Computed values

Calculations on the removal of one surface atom as CF(g) on initially bare diamond(100), with symmetric dimers (2×1), after adsorbing 11.9 HF per nm² (in-plane supercell area: 1.01 nm2) with HSE06//r²SCAN+rVV10 (remark: not checked against measurements; an upper bound; r2SCAN+rVV10's magnetism here may be an artefact) yield a removal energy (at the easiest site found, with any ligands taken from the surface) of 9.31 eV.
Calculations on the removal of one surface atom as LaCl3(g) on initially bare hexagonal La2O3(0001), after adsorbing 7.5 HCl per nm² (1.20 nm² cell) with RPBE//r²SCAN+rVV10 (remark: not checked against measurements; a rebuilt layer, which a real surface needn't reach; an upper bound) yield a removal energy (at the easiest site found, with any ligands taken from the surface) of 4.06 eV.
With r²SCAN+rVV10, we obtain for the removal of one surface atom as GeCl2(g) on Cl-exchanged Ge(110):H (one H per top Ge atom) with 2.2 H per nm² converted to Cl (in-plane supercell area: 1.36 nm2) (remark: not checked against measurements; an upper bound) a removal energy (at the easiest site found, with any ligands taken from the surface) of 4.10 eV.
With HSE06//r²SCAN+rVV10, we obtain for the removal of one surface atom as GaO(g) on initially bare GaAs(110), after adsorbing 17.7 O per nm² (1.35 nm² cell) (remark: not checked against measurements; a rebuilt layer, which a real surface needn't reach; an upper bound) a removal energy (at the easiest site found, with any ligands taken from the surface) of 6.08 eV.
Calculations on the removal of one surface atom as Ta(g) on initially unpassivated cubic TaN(100) with oxygen adsorbed to an areal density of 10.4 atoms/nm² (in-plane supercell area: 0.77 nm2) with rev-vdW-DF2//r²SCAN+rVV10 (remark: not checked against measurements; a lower structure may exist; a rebuilt layer, which a real surface needn't reach; an upper bound; r2SCAN+rVV10's magnetism here may be an artefact; the slab may be too thin; the starting surface has a lower form) yield a removal energy (at the easiest site found, with any ligands taken from the surface) of 10.18 eV.
With rev-vdW-DF2//r²SCAN+rVV10, we obtain for the removal of one surface atom as H2O(g) on MgO(111) after fluorination, with 13.1 bridging F/nm², plus 4.4 HF/nm² adsorbed (in-plane supercell area: 0.92 nm2) (remark: not checked against measurements; a rebuilt layer, which a real surface needn't reach; an upper bound) a removal energy (at the easiest site found, with any ligands taken from the surface) of 2.50 eV.
Calculations on the removal of one surface atom as H2O(g) on initially clean, siloxane-terminated α-quartz SiO$_2$(0001) surface after adsorption of 2.8 HBr molecules per nm² (in-plane supercell area: 1.44 nm2) with HSE06//r²SCAN+rVV10 (remark: not checked against measurements; a rebuilt layer, which a real surface needn't reach; an upper bound) yield a removal energy (at the easiest site found, with any ligands taken from the surface) of 1.22 eV.
With rev-vdW-DF2//r²SCAN+rVV10, we obtain for the removal of one surface atom as Mo(g) on Mo(211) + 1.0 S/nm² (adsorbed on the bare surface) (in-plane supercell area: 0.97 nm2) (remark: not checked against measurements; an upper bound; its electronic state is in doubt; r2SCAN+rVV10's magnetism here may be an artefact) a removal energy (at the easiest site found, with any ligands taken from the surface) of 7.58 eV.
Calculations on the removal of one surface atom as ZnF2(g) on rearranged form of fluorinated wurtzite ZnO(10-10), with F, after replacing 3.0 O per nm² by 2 F each (1.34 nm² cell) with rev-vdW-DF2//r²SCAN+rVV10 (remark: not checked against measurements; a rebuilt layer, which a real surface needn't reach; an upper bound) yield a removal energy (at the easiest site found, with any ligands taken from the surface) of 3.08 eV.
With r²SCAN+rVV10, we obtain for the removal of one surface atom as SiCl4(g) on clean p(2×2)-reconstructed Si(100) surface with asymmetric (buckled) dimers after uptake of 5.1 HCl/nm² (in-plane supercell area: 1.18 nm2) (remark: not checked against measurements; a rebuilt layer, which a real surface needn't reach; an upper bound) a removal energy (at the easiest site found, with any ligands taken from the surface) of 2.90 eV.
Calculations on the removal of one surface atom as ZrBr4(g) on hydroxylated monoclinic ZrO$_2$(001) surface bearing 7.5 bridging OH/nm², after 7.5 OH/nm² were substituted by Br (in-plane supercell area: 1.07 nm2) with RPBE//r²SCAN+rVV10 (remark: not checked against measurements; an upper bound) yield a removal energy (at the easiest site found, with any ligands taken from the surface) of -0.98 eV.
With r²SCAN+rVV10, we obtain for the removal of one surface atom as RhCl(g) on Rh(100) + 20.9 Cl/nm² (adsorbed on the bare surface) (in-plane supercell area: 1.15 nm2) (remark: not checked against measurements; a rebuilt layer, which a real surface needn't reach; an upper bound; r2SCAN+rVV10's magnetism here may be an artefact) a removal energy (at the easiest site found, with any ligands taken from the surface) of 5.13 eV.